| Formula | Symmetry | System | Method | Result |
|---|---|---|---|---|
| Han blue (BaCuSi4O10) | - | - | r2SCAN and HSE06 | highest polar longitudinal frequency 1294 cm-1 |
| Ba2ScTaS6 | P2_1/c, monoclinic | conduction-band electrons | HSE06 + spin-orbit coupling | Seebeck coefficient at 600 K (doping 1e+18 per cm³) -651 μV/K; Seebeck coefficient at 600 K (doping 1e+19 per cm³) -453 μV/K; Seebeck coefficient at 600 K (doping 1e+20 per cm³) -259 μV/K; Seebeck coefficient at 600 K (doping 1e+21 per cm³) -81 μV/K |
| CuTe2Br | P21/c | - | HSE06 + spin-orbit coupling | undoped Seebeck coefficient (600 K) -342 μV/K; undoped Seebeck coefficient (900 K) -273 μV/K |
| SrCa2(TeO3)3 | P2_1, monoclinic | - | r²SCAN | largest longitudinal e 0.18 C/m²; largest longitudinal d 4.9 pC/N; largest shear d 9.7 pC/N; size of hydrostatic d 3.3 pC/N; largest longitudinal g 61.8 mV m/N; largest thickness coupling k2 0.7 % |